{"compound": "Bi2Si3O9", "space_group": "P63/m", "method": "r2SCAN+rVV10", "remark": "doubtful: it includes the strain energy of another functional's geometry", "formation energy per atom [eV atom⁻¹]": -2.52}
{"compound": "TiCu2", "space_group": "P6/mmm", "method": "PET-OMat-S (machine-learned potential)", "formation energy per atom [eV atom⁻¹]": -0.12}